an isolated pair of neutral Mg and Co atoms, lowest electronic state found, spin-unrestricted; scalar-relativistic r²SCAN; number of unpaired electrons (nα − nβ) at r = 2.2 Å 3
a-SiO2 surface, OH coverage 4.1 nm⁻², etch step (*O)SiF3 + HF(g) → *OH + SiF4(g) (HF breaking the last Si-O back bond, with a neighbouring group of the surface as the proton's relay; once the site has reacted with 1 HF), four-coordinate silicon site, initial bond distances 1.56, 1.57 and 1.57 Å to fluorine and 1.59 Å to oxygen, 1.45 nm² cell; ωB97M-V//r²SCAN+rVV10 (remark: not checked against measurements; one patch of a glass that a learned potential made; one site of one small amorphous model; the surface is metastable, as it has a lower form); adsorption energy of the reactant in the initial state, negative when bound -0.68 eV; overall reaction energy, separated reactants to separated products 0.03 eV; reaction energy from the separated reactants to the separated products, at the best site found -0.12 eV; energy change from the separated reactants to the products as adsorbed, desorption not included -0.30 eV
regular Si-O bond near the a-SiO2/a-InGaZnO4 interface, 0.4 Å into the amorphous InGaZnO4 from interface 1, total charge 0, reaction: Si-O + H2S → Si-SH + H-O; HSE06 (remark: one path at one site in one model; not checked against measurements); activation energy of the forward reaction 3.56 eV; reverse barrier 2.18 eV; total-energy change from initial to final state 1.39 eV
gas-phase dissociation SiF(OEt) → Si(OEt) + F; ωB97M-V//ωB97X-D3(BJ) (remark: not checked against measurements); bond dissociation energy at 0 K 6.58 eV
wurtzite ZnO (P63mc), O-site vacancy adjacent to a H interstitial, charge +1, C3v symmetry, local vibrational mode: the 2nd highest of 2; r2SCAN (remark: the H fills the vacancy); fractional contribution of the defect's hydrogen atom to the kinetic energy of the mode 0.90; angle between the c axis and the displacement of the defect H atom 0 deg
hydroxylated (-111) surface of monoclinic HfO2 with 2.3 terminal and 2.3 bridging OH groups per nm², Si atom (bonded to 4 F, and to 2 O of the surface) of intact adsorbed SiF4, at a coverage of 0.76/nm²; PBEsol ΔSCF on r²SCAN+rVV10 geometries (remark: its lab check passed, but had no case like this); BE(Si 2p3/2) relative to E_vac of the surface prior to adsorption (single-line experimental calibration) 108.12 eV
Gd_Hf at the 180° domain wall on (100) in polar orthorhombic HfO2 (space group Pca2_1), no sign change of the tetragonal X2⁻ mode, polar layers in register, net charge -1, defect at fractional position (0, 0, 0) of the nonpolar parent, wall area 51 Å² per defect; LDA on r²SCAN+rVV10 geometries (remark: not checked against measurements; the fixed cell favours places midway through a step; uncorrected for its images' field, which can attract the wall); binding energy between defect and domain wall, Eb > 0 for attraction 0.086 eV
layered hexagonal polymorph of GaN (kept unbuckled) containing 8.33% beryllium in its cation sublattice and 8.33% oxygen in its anion sublattice, zero stress, one Ga44Be4N44O4 special quasirandom structure (SQS); HSE06 on r²SCAN+rVV10 geometries (remark: this method missed its lab check); calculated bandgap energy (counting any defect levels) 2.87 eV